{"formula": "Nb2Mo2S5Se3", "case": "sheet, +1% biaxial strain in its plane", "xc": "r2SCAN+rVV10", "DOS near EF (about ±0.2 eV) [states/eV per atom]": 0.491}
{"formula": "In4Au", "sg": "C2/m, no. 12", "xc": "DFT-PBEsol", "DOS near EF (about ±0.2 eV) [states/eV per atom]": 0.400}
{"formula": "ZnMnO2", "sg": "Pmc21, no. 26", "case": "-3% (001) biaxial strain", "xc": "SCAN", "remark": "doubtful", "DOS near EF (about ±0.2 eV) [states/eV per atom]": 0.019}
{"formula": "V3CN2", "sg": "R32, no. 155", "xc": "DFT-PBE", "DOS near EF (about ±0.2 eV) [states/eV per atom]": 0.633}
{"formula": "TiN", "sg": "Fm-3m, no. 225", "case": "lattice parameters set to HfN values", "xc": "DFT-PBEsol", "DOS near EF (about ±0.2 eV) [states/eV per atom]": 0.541, "mean Fermi velocity ⟨vF⟩ [10⁵ m/s]": 5.833}
{"formula": "L12-ordered CuAu3", "case": "uniaxial [001] strain of +2%", "xc": "r2SCAN+D4", "DOS near EF (about ±0.2 eV) [states/eV per atom]": 0.308, "mean Fermi velocity ⟨vF⟩ [10⁵ m/s]": 9.031, "strain-induced change in total energy [meV atom⁻¹]": 1.229, "uniaxial stress (tension positive) [GPa]": 1.386}
{"formula": "Mn4N", "sg": "Pm-3m, no. 221", "xc": "BLYP", "remark": "doubtful", "DOS near EF (about ±0.2 eV) [states/eV per atom]": 1.093, "spin polarization P close to the Fermi level [%]": 54.24, "maximum local spin moment [μ_B]": 3.342, "experiment": "ordered moment 3.7 μB (for Mn, 300 K, corner Mn site, neutron diffraction)"}
{"formula": "Al", "sg": "Fm-3m", "case": "+1% uniaxial strain along [111]", "xc": "DFT-PBE", "DOS near EF (about ±0.2 eV) [states/eV per atom]": 0.397, "mean Fermi velocity ⟨vF⟩ [10⁵ m/s]": 15.18, "strain-induced change in total energy [meV atom⁻¹]": 0.039, "uniaxial stress (tension positive) [GPa]": 0.641}